* Sr0.5Pb0.5Ti0.75Ge0.25O3–lanthanum aluminate heterointerface on Sr0.5Pb0.5Ti0.75Ge0.25O3(001): a dielectric-dependent hybrid + spin-orbit coupling hole barrier from the first layer into the second 0.973 eV, theoretical first layer's gap 2.69 eV, theoretical second layer's gap 5.36 eV
* Cd0.3125Mg0.6875S/In0.0625Al0.75Ga0.1875As0.8125P0.1875 on Ge(110): HSE06 + spin-orbit coupling hole barrier from the first layer into the second -1.79 eV, theoretical first layer's gap 3.52 eV, theoretical second layer's gap 1.97 eV
* GaAs0.625Sb0.375–Cd0.5Mg0.5S0.3125Se0.6875 heterointerface on Hg0.1875Cd0.8125S(110): HSE06 + spin-orbit coupling hole barrier from the first layer into the second 1.73 eV, theoretical first layer's gap 0.630 eV, theoretical second layer's gap 2.49 eV
* β-Al0.25In0.25Ga1.5O3/β-Ga2O3 on β-Al0.25In0.25Ga1.5O3(001): a dielectric-dependent hybrid + spin-orbit coupling (remark: this method failed a lab check: barrier for holes) hole barrier from the first layer into the second 0.00568 eV
* In0.1875Al0.25Ga0.5625N–gallium nitride heterointerface on GaN(0001): HSE06 + spin-orbit coupling (remark: this method failed a lab check: barrier for holes) hole barrier from the first layer into the second -0.0301 eV
* Ge/In0.375Al0.25Ga0.375As0.25P0.75 on Ge(110): HSE06 + spin-orbit coupling hole barrier from the first layer into the second 1.02 eV, theoretical first layer's gap 0.716 eV, theoretical second layer's gap 2.04 eV
* Ba0.5Pb0.5Hf0.5Ti0.5O3–BaHf0.5Sn0.5O3 heterointerface on SrZr0.5Hf0.5O3(001): a dielectric-dependent hybrid + spin-orbit coupling hole barrier from the first layer into the second 0.928 eV, theoretical first layer's gap 3.60 eV, theoretical second layer's gap 6.69 eV
* β-Al0.5Ga1.5O3–β-Al0.75In0.5Ga0.75O3 heterointerface on β-Ga2O3(001): a dielectric-dependent hybrid + spin-orbit coupling (remark: this method failed a lab check: barrier for holes) hole barrier from the first layer into the second -0.0895 eV